Computed values

vdW-DF2 predicts that pyridine adsorbed on bare TiN(100) (coverage 0.86 per nm², intact) has a shortest N_ads–Ti_surf bond distance of 2.11 angstrom.